amorphous Al2O3 with 7.2 OH per nm², surface O atom (bonded to 2 Al, and to Al of the adsorbate; 2.2 Å below the adsorbate-free surface's top heavy atom) beside the adsorbed product of the step O-H* + AlMe3 → O-AlMe2* + CH4, coverage 0.90 per nm²; r2SCAN+rVV10 (remark: one small patch, and a learned potential made the glass; the surface is metastable, as it has a lower form; the product may have lower forms); shortest bond length O-Al 1.80 Å; longest bond length O-Al 1.87 Å; bond length O-Al (to the adsorbate) 1.84 Å